DFT results

AM05 predicts that CuNi6W (space group P4/mmm, no. 123) (remark: doubtful: it includes the strain energy of another functional's geometry) has an enthalpy of formation of -0.09 eV/atom. OFR2 predicts that AsSbScY (space group R3m, no. 160) has a theoretical electronic band gap of 0.00 eV. r2SCAN meta-GGA predicts that Al2Co2CuHfIr2 (space group P-4m2, no. 115) (+3% biaxial strain in the (001) plane) (remark: doubtful) has a strain energy of 21.51 meV/atom. DFT (PBEsol) predicts that P4V (space group C2/c, no. 15) (+1% biaxial strain in the (100) plane) has a V/N of 15.5 A^3/atom.